Within r2SCAN, vacancy-assisted Fe migration in ZrN [Fm-3m, No. 225] (on Zr's site, paired with a vacancy of Zr) is found to have a QTAIM charge of Fe in the ground-state configuration of 1.10 e, a magnetic moment of Fe in the lowest-energy state of 3.26 Bohr magnetons, a ΔV_rel (ground state) of -6.5 Å³ and a shortest Fe-N distance in the lowest-energy state of 2.24 Å. Within r2SCAN, vacancy-assisted Fe migration in VN [P-6m2, No. 187] (on V's site, paired with a vacancy of V) is found to have a QTAIM charge of Fe in the ground-state configuration of 1.08 e, a magnetic moment of Fe in the lowest-energy state of 2.88 Bohr magnetons, a ΔV_rel (ground state) of -1.5 Å³, a shortest Fe-N distance in the lowest-energy state of 2.07 Å and a shortest Fe-V distance in the lowest-energy state of 2.61 Å. (111) cleavage through a layer of substitutional Fe on Ir sites in Ir [Fm-3m, No. 225] (3.91 Fe per nm² or 1 per 4 primitive cells of the plane, neutral cell, cut between atomic planes 2.22 Å apart, with Fe on the relaxed surface after cleaving) was studied in r2SCAN, where its partial charge on iron from Bader analysis equals 0.86 e, its minimum Fe-Ir distance equals 2.703 Å, its signed perpendicular distance Δz of Fe above the outermost atom of the host equals 0.06 Å and its atomic magnetic moment of iron equals 3.38 Bohr magnetons. Within r2SCAN, vacancy-assisted Fe migration in Mo3Si [Pm-3n, No. 223] (on Mo's site, paired with a vacancy of Mo) is found to have a QTAIM charge of Fe in the ground-state configuration of 0.14 e, a magnetic moment of Fe in the lowest-energy state of 2.39 Bohr magnetons, a ΔV_rel (ground state) of -8.9 Å³, a shortest Fe-Mo distance in the lowest-energy state of 2.43 Å and a shortest Fe-Si distance in the lowest-energy state of 2.65 Å.